First-principles data

strontium hexafluorozirconate (SrZrF6) in R-3m
functional: DFT-r2SCAN
occupation n_4d per Zr atom: 1.5
Zr 4d-band center vs. VBM (occupied states): -2.75 eV
occupation n_2p per F atom: 5.6
F 2p-band center vs. VBM (occupied states): -1.64 eV